Calculated properties

DD-r2SCAN predicts that La_{Zr}–V_{O} in zircon (ZrSiO₄) (ground-state configuration in each charge state) (remark: not checked against measurements) has a relaxation volume at charge -2, Fermi level at the top of the valence band of 14.9 Å³ and a relaxation volume ΔV_rel of the -2 charge state, Fermi energy at the conduction band edge of 6.3 Å³.

r²SCAN predicts that Bi_{Si}–C_{Si} in diamond cubic Si (ground-state configuration in each charge state) has a relaxation volume at charge +1, Fermi level at the top of the valence band of -6.9 Å³, a relaxation volume ΔV_rel of the +1 charge state, Fermi energy at the conduction band edge of -9.7 Å³, a dΔE_f/dε for (001) in-plane biaxial strain (positive in tension), q = +1, ε_F = 0 at the VBM of 53 meV/%, a strain derivative of the defect formation energy for uniaxial stress along [110] (tensile strain positive), charge state +1, E_F at the VBM, minimum over defect orientations of 15 meV/% and a maximum strain derivative of the defect formation energy over orientations, uniaxial tension along [110], charge state +1, Fermi level at the VBM of 35 meV/%.

DD-r2SCAN predicts that substitutional vanadium on the Ga site in zinc blende GaAs [F4̄3m] (ground-state configuration in each charge state) has a relaxation volume at charge -1, Fermi level at the top of the valence band of 4.7 Å³, a relaxation volume ΔV_rel of the -1 charge state, Fermi energy at the conduction band edge of -13.5 Å³, a dΔE_f/dε for (001) in-plane biaxial strain (positive in tension), q = -1, ε_F = 0 at the VBM of -25 meV/%, a strain derivative of the defect formation energy for uniaxial stress along [110] (tensile strain positive), charge state -1, E_F at the VBM, minimum over defect orientations of -26 meV/% and a maximum strain derivative of the defect formation energy over orientations, uniaxial tension along [110], charge state -1, Fermi level at the VBM of 1 meV/%.

r²SCAN gives Sc_{Zn} in sphalerite (ZnS) (ground-state configuration in each charge state) (remark: not checked against measurements) a relaxation volume at charge +1, Fermi level at the top of the valence band of 13.4 Å³, a relaxation volume ΔV_rel of the +1 charge state, Fermi energy at the conduction band edge of 22.8 Å³, a dΔE_f/dε for (001) in-plane biaxial strain (positive in tension), q = +1, ε_F = 0 at the VBM of -53 meV/% and a strain derivative of the defect formation energy under uniaxial tension along [110], charge state +1, Fermi level at the VBM of -27 meV/%.

HSE06 gives Mg_{Zr}–Y_{Zr} in m-ZrO₂ (ground-state configuration in each charge state) (remark: the pair may not be bound; not checked against measurements) a relaxation volume at charge -3, Fermi level at the top of the valence band of 7.7 Å³, a relaxation volume ΔV_rel of the -3 charge state, Fermi energy at the conduction band edge of 9.4 Å³, a dΔE_f/dε for (001) in-plane biaxial strain (positive in tension), q = -3, ε_F = 0 at the VBM of -240 meV/% and a strain derivative of the defect formation energy under uniaxial tension along [100], charge state -3, Fermi level at the VBM of -153 meV/%.

r²SCAN gives Ge_{C}–Mg_{C} in diamond (C) (ground-state configuration in each charge state) a relaxation volume at charge +1, Fermi level at the top of the valence band of 18.0 Å³, a relaxation volume ΔV_rel of the +1 charge state, Fermi energy at the conduction band edge of 18.8 Å³, a (dE_f/dε_∥)_min over orientations, (001) biaxial strain, tension positive, q = +1, E_F = E_VBM of -953 meV/%, a largest (most positive) strain derivative of the formation energy among defect orientations, (001) biaxial tension, charge state +1, Fermi level at the valence band maximum of -879 meV/%, a strain derivative of the defect formation energy for uniaxial stress along [110] (tensile strain positive), charge state +1, E_F at the VBM, minimum over defect orientations of -634 meV/% and a maximum strain derivative of the defect formation energy over orientations, uniaxial tension along [110], charge state +1, Fermi level at the VBM of -276 meV/%.

r²SCAN predicts that Cd_{Ga}–V_{N} in wurtzite GaN [P6₃mc] (ground-state configuration in each charge state) (remark: not checked against measurements) has a V_rel (q = 0) of 2.6 Å³, a slope of the defect formation energy versus biaxial strain in the (001) plane (tensile positive) for charge state 0 of -28 meV/%, a strain derivative of the defect formation energy for uniaxial stress along [100] (tensile strain positive), charge state 0, minimum over defect orientations of -30 meV/% and a maximum ∂E_form/∂ε over orientations, uniaxial tension along [100] with lateral relaxation, charge state 0 of 1 meV/%.

r²SCAN gives N on O's site next to Sc on Hf's site in HfO2 [Pca21] (in its lowest form at each charge) (remark: not checked against measurements) a relaxation volume at charge +3, Fermi level at the top of the valence band of 7.1 Å³ and a relaxation volume ΔV_rel of the +3 charge state, Fermi energy at the conduction band edge of 12.4 Å³.

r²SCAN predicts that Fᵢ in zinc blende ZnTe (in the lowest-energy configuration along its migration path) (remark: not checked against measurements) has a relaxation volume at charge -1, Fermi level at the top of the valence band of 3.5 Å³ and a relaxation volume ΔV_rel of the -1 charge state, Fermi energy at the conduction band edge of -12.6 Å³.

HSE06 predicts that Cᵢ in Si₂N₂O [Cmc2₁] (in the lowest-energy configuration along its migration path) (remark: a rival form or path lies close; not checked against measurements) has a relaxation volume at charge -2, Fermi level at the top of the valence band of 11.6 Å³ and a relaxation volume ΔV_rel of the -2 charge state, Fermi energy at the conduction band edge of -6.9 Å³.

HSE06 predicts that Ti_{Al} in rhombohedral AlLaO₃ (ground-state configuration in each charge state) (remark: rough, as the host's stress is far from linear; not checked against measurements) has a relaxation volume at charge +1, Fermi level at the top of the valence band of 5.4 Å³, a relaxation volume ΔV_rel of the +1 charge state, Fermi energy at the conduction band edge of 3.9 Å³, a dΔE_f/dε for (001) in-plane biaxial strain (positive in tension), q = +1, ε_F = 0 at the VBM of -111 meV/% and a strain derivative of the defect formation energy under uniaxial tension along [100], charge state +1, Fermi level at the VBM of -24 meV/%.

HSE06 predicts that Sc on Hf's site next to Ta on Hf's site in HfZrO4 [Pc] (an ordered alloy, in its lowest form at each charge) (remark: not checked against measurements) has a relaxation volume at charge +1, Fermi level at the top of the valence band of -2.7 Å³ and a relaxation volume ΔV_rel of the +1 charge state, Fermi energy at the conduction band edge of -0.9 Å³.

HSE06 gives B_{Be}–V_{Be} in wurtzite BeO (ground-state configuration in each charge state) (remark: not checked against measurements) a relaxation volume at charge -1, Fermi level at the top of the valence band of 1.0 Å³, a relaxation volume ΔV_rel of the -1 charge state, Fermi energy at the conduction band edge of -7.1 Å³, a dΔE_f/dε for (001) in-plane biaxial strain (positive in tension), q = -1, ε_F = 0 at the VBM of -74 meV/%, a strain derivative of the defect formation energy for uniaxial stress along [100] (tensile strain positive), charge state -1, E_F at the VBM, minimum over defect orientations of -30 meV/% and a maximum strain derivative of the defect formation energy over orientations, uniaxial tension along [100], charge state -1, Fermi level at the VBM of -27 meV/%.

HSE06 gives S on N's site next to Si on B's site in BN [F-43m] (in its lowest form at each charge) (remark: the pair may not be bound; not checked against measurements) a relaxation volume at charge +2, Fermi level at the top of the valence band of 16.6 Å³, a relaxation volume ΔV_rel of the +2 charge state, Fermi energy at the conduction band edge of 17.7 Å³, a dΔE_f/dε for (001) in-plane biaxial strain (positive in tension), q = +2, ε_F = 0 at the VBM of -653 meV/%, a strain derivative of the defect formation energy for uniaxial stress along [110] (tensile strain positive), charge state +2, E_F at the VBM, minimum over defect orientations of -345 meV/% and a maximum strain derivative of the defect formation energy over orientations, uniaxial tension along [110], charge state +2, Fermi level at the VBM of -314 meV/%.

HSE06 gives substitutional vanadium on the Si site in 3C-SiC [F4̄3m] (ground-state configuration in each charge state) (remark: not checked against measurements) a relaxation volume at charge -1, Fermi level at the top of the valence band of 6.3 Å³, a relaxation volume ΔV_rel of the -1 charge state, Fermi energy at the conduction band edge of 6.7 Å³, a dΔE_f/dε for (001) in-plane biaxial strain (positive in tension), q = -1, ε_F = 0 at the VBM of -121 meV/% and a strain derivative of the defect formation energy under uniaxial tension along [110], charge state -1, Fermi level at the VBM of -64 meV/%.

PBEsol gives Brᵢ in zircon-type HfSiO₄ (in the lowest-energy configuration along its migration path) (remark: a rival form or path lies close; not checked against measurements) a relaxation volume at charge +1, Fermi level at the top of the valence band of 14.0 Å³ and a relaxation volume ΔV_rel of the +1 charge state, Fermi energy at the conduction band edge of 17.7 Å³.

HSE06 predicts that Li_{Zn}–Na_{Zn} in zincite (ZnO) (ground-state configuration in each charge state) (remark: the pair may not be bound; not checked against measurements) has a relaxation volume at charge -2, Fermi level at the top of the valence band of 2.3 Å³, a relaxation volume ΔV_rel of the -2 charge state, Fermi energy at the conduction band edge of -2.8 Å³, a dΔE_f/dε for (001) in-plane biaxial strain (positive in tension), q = -2, ε_F = 0 at the VBM of -22 meV/% and a strain derivative of the defect formation energy under uniaxial tension along [100], charge state -2, Fermi level at the VBM of -6 meV/%.

HSE06 gives Zn_{Al}–V_{Al} in wurtzite AlN (ground-state configuration in each charge state) (remark: the spin is unsure; not checked against measurements) a V_rel (q = 0) of 9.9 Å³, a slope of the defect formation energy versus biaxial strain in the (001) plane (tensile positive) for charge state 0 of -201 meV/% and a slope of defect formation energy vs. axial tensile strain, uniaxial stress in the [100] direction, q = 0 of -71 meV/%.

r²SCAN gives La_{B}–V_{B} in cubic BAs (in the lowest-energy configuration along its migration path) (remark: not checked against measurements) a relaxation volume at charge -3, Fermi level at the top of the valence band of 29.4 Å³ and a relaxation volume ΔV_rel of the -3 charge state, Fermi energy at the conduction band edge of 32.7 Å³.

HSE06 predicts that Siᵢ in zinc blende AlAs [F4̄3m] (in the lowest-energy configuration along its migration path) (remark: not checked against measurements) has a relaxation volume at charge +2, Fermi level at the top of the valence band of 11.9 Å³ and a relaxation volume ΔV_rel of the +2 charge state, Fermi energy at the conduction band edge of 5.0 Å³.

HSEsol predicts that Al on Ge's site next to Y on Ge's site in alpha-quartz GeO2 [P3121] (in its lowest form at each charge) (remark: not checked against measurements) has a relaxation volume at charge -1, Fermi level at the top of the valence band of 23.7 Å³ and a relaxation volume ΔV_rel of the -1 charge state, Fermi energy at the conduction band edge of 16.5 Å³.

r²SCAN predicts that Sb_{Sn}–V_{Sn} in rutile SnO₂ [P4₂/mnm] (ground-state configuration in each charge state) (remark: not checked against measurements) has a relaxation volume at charge -3, Fermi level at the top of the valence band of 5.8 Å³, a relaxation volume ΔV_rel of the -3 charge state, Fermi energy at the conduction band edge of -19.9 Å³, a dΔE_f/dε for (001) in-plane biaxial strain (positive in tension), q = -3, ε_F = 0 at the VBM of -127 meV/% and a strain derivative of the defect formation energy under uniaxial tension along [100], charge state -3, Fermi level at the VBM of -25 meV/%.

HSEsol predicts that Al_{Si}–Hᵢ in alpha-quartz SiO₂ (ground-state configuration in each charge state) (remark: not checked against measurements) has a V_rel (q = 0) of 11.6 Å³, a slope of the defect formation energy versus biaxial strain in the (001) plane (tensile positive) for charge state 0 of -48 meV/%, a strain derivative of the defect formation energy for uniaxial stress along [100] (tensile strain positive), charge state 0, minimum over defect orientations of -39 meV/% and a maximum ∂E_form/∂ε over orientations, uniaxial tension along [100] with lateral relaxation, charge state 0 of -4 meV/%.

r²SCAN predicts that In on Sc's site next to a vacancy of Sc in cubic Sc2O3 [Ia-3] (in the lowest form on its migration path) (remark: a rival form or path lies close; not checked against measurements) has a relaxation volume at charge -3, Fermi level at the top of the valence band of 12.9 Å³ and a relaxation volume ΔV_rel of the -3 charge state, Fermi energy at the conduction band edge of 9.0 Å³.